DFT results

1. gas-phase dissociative ionization e⁻ + HfCp2F2 → HfCp2F + F⁺ + 2 e⁻: ωB97M-V//ωB97X-D3(BJ) (remark: not checked against measurements) E_th (thermochemical, 0 K) 23.71 eV